Simulation summary

According to HSE06-D3(BJ)//r²SCAN+rVV10, the reaction Cu(NMe3)* + NMe3(g) → Cu(NMe3)2* at a top Cu atom (originally bonded to 4 Cl) on CuCl2(001) (cell area 1.67 nm²) (remark: not checked against measurements; a lower magnetic state may exist; a state may be metastable; its electronic state is in doubt) has a ΔE of ligand uptake of -0.03 eV.

According to r²SCAN+rVV10, the reaction Zr(C2H5)2* + F* + Zn(C2H5)2(g) → Zr(C2H5)3* + ZnF(C2H5)(g) at a top Zr atom (originally bonded to 6 F) on β-phase ZrF4(100) (cell area 1.54 nm²) (remark: not checked against measurements) has a ΔE of ligand uptake of 2.38 eV.

According to rev-vdW-DF2//r²SCAN+rVV10, the reaction La(CH3)* + Cl* + CH4(g) → La(CH3)2* + HCl(g) at a top La atom (originally bonded to 8 Cl) on LaCl3(10-10) (cell area 1.96 nm²) (remark: not checked against measurements) has a ΔE of ligand uptake of 2.92 eV.

According to ωB97M-V//r²SCAN+rVV10, the reaction Y(acac)2* + F* + Sn(acac)2(g) → Y(acac)3* + SnF(acac)(g) at a top Y atom (originally bonded to 8 F) on YF3(010) (cell area 1.66 nm²) (remark: not checked against measurements; a state may be metastable) has a ΔE of ligand uptake of 0.14 eV.

At the RPBE//r²SCAN+rVV10 level, the reaction LaH* + F* + H2(g) → LaH2* + HF(g) at a top La atom (originally bonded to 9 F) on LaF3(0001) (cell area 1.33 nm²) (remark: not checked against measurements) shows a ΔE of ligand uptake of 2.19 eV.

At the RPBE//r²SCAN+rVV10 level, the reaction Ni* + NMe3(g) → Ni(NMe3)* at a top Ni atom (originally bonded to 5 Cl) on NiCl2(10-14) (cell area 1.44 nm²) (remark: not checked against measurements) shows a ΔE of ligand uptake of -0.29 eV.

According to rev-vdW-DF2//r²SCAN+rVV10, the reaction Sn* + F* + Hhfac(g) → Sn(hfac)* + HF(g) at a top Sn atom (originally bonded to 5 O and 1 F) on fluorinated (110) face of rutile-phase SnO2 carrying 9.3 fluorine atoms per square nanometer (cell area 1.29 nm²) (remark: not checked against measurements; sensitive to the slab's thickness) has a ΔE of ligand uptake of 0.42 eV.

According to HSE06-D3(BJ)//r²SCAN+rVV10, the reaction Ga(OCH3)* + F* + Si(CH3)3(OCH3)(g) → Ga(OCH3)2* + SiF(CH3)3(g) at a top Ga atom (originally bonded to 5 F) on (01-12) GaF3 at the fivefold site (cell area 2.01 nm²) (remark: not checked against measurements; a state may be metastable) has a ΔE of ligand uptake of -0.25 eV.

According to rev-vdW-DF2//r²SCAN+rVV10, the reaction Zr* + PMe3(g) → Zr(PMe3)* at a top Zr atom (originally bonded to 6 F) on β-ZrF4(-111) (1.80 nm² cell) (remark: not checked against measurements; a state may be metastable) has a ΔE of ligand uptake of -1.03 eV.

According to RPBE//r²SCAN+rVV10, the reaction Si* + F* + CH3COOH(g) → Si(CH3COO)* + HF(g) at a top Si atom (originally bonded to 3 O and 1 F) on α-cristobalite SiO2(101) with 4.9 F per nm² (1.63 nm² cell) (remark: not checked against measurements) has a ΔE of ligand uptake of 0.66 eV.

At the RPBE//r²SCAN+rVV10 level, the reaction Hf(C2H5)2* + F* + C2H6(g) → Hf(C2H5)3* + HF(g) at a top Hf atom (originally bonded to 5 F and 1 O) on amorphous-phase HfO2, θ(F) = 6.7 nm⁻² (cell area 1.19 nm²) (remark: not checked against measurements; a state may be metastable; one patch of a glass that a learned potential made; the surface is metastable, as it has a lower form) shows a ΔE of ligand uptake of 3.21 eV.

According to r²SCAN+rVV10, the reaction Al* + CH3CN(g) → Al(CH3CN)* at a top Al atom (originally bonded to 5 F) on α-AlF3(01-12) (CN = 5 site) (cell area 1.92 nm²) (remark: not checked against measurements) has a ΔE of ligand uptake of -1.99 eV.

According to HSE06-D3(BJ)//r²SCAN+rVV10, the reaction Ga* + NH3(g) → Ga(NH3)* at a top Ga atom (originally bonded to 3 F and 2 O) on fluorinated β-phase Ga2O3(010) with 11.6 F per square nanometre (cell area 1.37 nm²) (remark: not checked against measurements; the surface is metastable, as it has a lower form) has a ΔE of ligand uptake of -2.16 eV.

At the ωB97M-V//r²SCAN+rVV10 level, the reaction Zr* + F* + Ga(NMe2)3(g) → Zr(NMe2)* + GaF(NMe2)2(g) at a top Zr atom (originally bonded to already come out onto the surface, 6.4 Å from its site, and has 6 F) on surface-fluorinated monoclinic ZrO2(-111) (F coverage: 18.0 atoms/nm²) (surface: rebuilt, cell area: 1.33 nm²) (remark: not checked against measurements; includes a rearrangement of the surface; the surface has many rebuilt forms, and lower ones may exist; the surface is metastable, as it has a lower form) shows a ΔE of ligand uptake of -0.01 eV.

According to rev-vdW-DF2//r²SCAN+rVV10, the reaction La(HCOO)2* + HCOOH(g) → La(HCOO)3* + H* (on O) at a top La atom (originally bonded to 6 O) on bare hexagonal La2O3(0001) (1.20 nm² cell) (remark: not checked against measurements) has a ΔE of ligand uptake of -1.87 eV.

At the HSE06-D3(BJ)//r²SCAN+rVV10 level, the reaction Sr* + pyridine(g) → Sr(py)* (py = pyridine) at a top Sr atom (originally bonded to 7 F) on SrF2(111) (cell area 1.29 nm²) (remark: not checked against measurements) shows a ΔE of ligand uptake of -0.69 eV.

At the ωB97M-V//r²SCAN+rVV10 level, the reaction Zn(PMe3)* + PMe3(g) → Zn(PMe3)2* at a top Zn atom (originally bonded to 4 F and 1 O) on fluorinated (10-10)-oriented wurtzite ZnO, fluorine areal density 11.9×10¹⁴ cm⁻² (cell area 1.34 nm²) (remark: not checked against measurements; a state may be metastable; the surface is metastable, as it has a lower form) shows a ΔE of ligand uptake of -1.57 eV.

At the rev-vdW-DF2//r²SCAN+rVV10 level, the reaction ZrBr2* + F* + SiBr4(g) → ZrBr3* + SiFBr3(g) at a top Zr atom (originally bonded to already come out onto the surface, 6.4 Å from its site, and has 6 F) on surface-fluorinated monoclinic ZrO2(-111) (F coverage: 18.0 atoms/nm²) (surface: rebuilt, cell area: 1.33 nm²) (remark: not checked against measurements; a state may be metastable; the surface has many rebuilt forms, and lower ones may exist; the surface is metastable, as it has a lower form) shows a ΔE of ligand uptake of -0.22 eV.

At the ωB97M-V//r²SCAN+rVV10 level, the reaction Al(OCH3)* + F* + Si(CH3)3(OCH3)(g) → Al(OCH3)2* + SiF(CH3)3(g) at a top Al atom (originally bonded to 3 O and 3 F) on surface-fluorinated α-Al2O3(0001), 15.3 F nm⁻² (cell area 1.37 nm²) (remark: not checked against measurements; a state may be metastable) shows a ΔE of ligand uptake of -0.30 eV.

At the r²SCAN+rVV10 level, the reaction Ti(acac)* + F* + Hacac(g) → Ti(acac)2* + HF(g) at a top Ti atom (originally bonded to 4 O and 2 F) on fluorinated anatase TiO2(101) (10.3 F nm⁻²) (cell area 1.16 nm²) (remark: not checked against measurements; crowded by its periodic images) shows a ΔE of ligand uptake of 0.26 eV.

According to HSE06-D3(BJ)//r²SCAN+rVV10, the reaction In(HCOO)2* + F* + HCOOH(g) → In(HCOO)3* + HF(g) at a top In atom (originally bonded to 3 O and 3 F) on fluorinated bixbyite In2O3(111) with 3.4 F/nm² (cell area 1.78 nm²) (remark: not checked against measurements; a state may be metastable) has a ΔE of ligand uptake of -0.04 eV.

At the r²SCAN+rVV10 level, the reaction Si* + F* + HI(g) → SiI* + HF(g) at a top Si atom (originally bonded to 3 N and 1 F) on β-Si3N4(0001) with 6.0 F and 6.0 NH per nm² (1.50 nm² cell) (remark: not checked against measurements) shows a ΔE of ligand uptake of 0.89 eV.

According to r²SCAN+rVV10, the reaction AlCl2* + F* + SiCl4(g) → AlCl3* + SiFCl3(g) at a top Al atom (originally bonded to 4 F and 2 O) on non-crystalline AlOF (surface: rebuilt, cell area: 1.39 nm²) (remark: not checked against measurements; a state may be metastable; one site of one small amorphous model) has a ΔE of ligand uptake of 0.27 eV.

According to RPBE//r²SCAN+rVV10, the reaction Ba* + F* + Hacac(g) → Ba(acac)* + HF(g) at a top Ba atom (originally bonded to 7 F) on BaF2(111) (cell area 1.48 nm²) (remark: not checked against measurements) has a ΔE of ligand uptake of 1.04 eV.